amorphous InGaZnO4 of low density (4.75 g/cm³), In atom (bonded to 5 O; 3.89 Å from the defect) at an O vacancy holding one H (charge -1; as H on metal; the missing O was bonded to 1 In and 3 Zn; nearest metals Zn at 1.7 Å, In at 2.0 Å, Zn at 2.3 Å, Zn at 3.1 Å and Zn at 3.2 Å)
functional: DFT-r2SCAN
remark: not checked against measurements; a learned potential made the glass; it may ionize in a larger cell; metals trap two of the electrons, and in HSE06 such forms are almost never as stable as charge +1; without the cell's charged background, about 0.2 eV higher per unit of positive charge; with the core hole its sign may differ
initial-state In 1s binding energy relative to the average for indium in the defect-free film: 0.32 eV
ΔE_B(In 1s, initial state) with respect to the same site in the defect-free cell: 0.17 eV